Formula & Symmetry & System & Functional & Result \\
\hline
Mo3TaS6Se2 & #44 & +2% uniaxial strain along [100] & PBE+D3(BJ) & longest distance from S to its first shell of neighbours 2.450 Å; mean transverse strain -0.359 % \\
ordered Cd0.25Hg0.5Zn0.25S & #38 & +4.5% biaxial strain in the (100) plane & PBEsol & longest distance from S to its first shell of neighbours 2.618 Å; strain normal to the (100) plane -4.098 % \\
SnTiS4 & #8 & -1% biaxial strain in the (100) plane & r2SCAN+D3(BJ) & longest distance from S to its first shell of neighbours 2.598 Å; strain normal to the (100) plane 0.622 % \\
FeCsS2 & #71 & +0.5% uniaxial strain along [010] & r2SCAN & longest distance from S to its first shell of neighbours 2.239 Å; mean transverse strain -0.066 % \\
Sn2SSe & Pmn21 & -0.5% uniaxial strain along [001] & rev-vdW-DF2 & longest distance from S to its first shell of neighbours 2.717 Å; mean transverse strain 0.133 % \\
Mo3VS8 & Imm2 & - & PBE+D3(BJ) & longest distance from S to its first shell of neighbours 2.398 Å \\
Rb2GeS3 & #12 & -0.5% biaxial strain in the (100) plane & PBE & longest distance from S to its first shell of neighbours 2.321 Å; strain normal to the (100) plane 0.243 % \\
CuNiSe2S2 & #10 & +1.5% uniaxial strain along [001] & PBEsol & longest distance from S to its first shell of neighbours 2.486 Å; mean transverse strain -0.626 % \\
BiTaS2Se2 & Cm & -1.5% uniaxial strain along [010] & PBE+D3(BJ) & longest distance from S to its first shell of neighbours 2.812 Å; mean transverse strain 0.382 % \\
RhSr2O2S2 & #44 & -1.5% uniaxial strain along [001] & PBE & longest distance from S to its first shell of neighbours 2.561 Å; mean transverse strain 0.398 % \\
SnCu2S3 & #8 & -2% uniaxial strain along [100] & r2SCAN & longest distance from S to its first shell of neighbours 2.526 Å; mean transverse strain 0.737 % \\
α-GeS & - & -1.5% biaxial strain in the (100) plane & rev-vdW-DF2 & longest distance from S to its first shell of neighbours 2.465 Å; strain normal to the (100) plane 0.510 % \\
lautite (CuAsS) & - & +2.25% biaxial strain in the (001) plane & PBEsol & longest distance from S to its first shell of neighbours 2.292 Å; strain normal to the (001) plane -2.749 % \\
Pt2SSe3 & Cm & -0.8% biaxial strain in the (100) plane & PBE+D3(BJ) & longest distance from S to its first shell of neighbours 2.427 Å; strain normal to the (100) plane 1.194 % \\
La4TeS3O4 & #8 & +1% biaxial strain in the (100) plane & PBE & longest distance from S to its first shell of neighbours 2.448 Å; strain normal to the (100) plane -0.711 % \\
Ge8SSe3Te4 & Pm & +2.4% uniaxial strain along [010] & rev-vdW-DF2 & longest distance from S to its first shell of neighbours 2.586 Å; mean transverse strain -0.884 % \\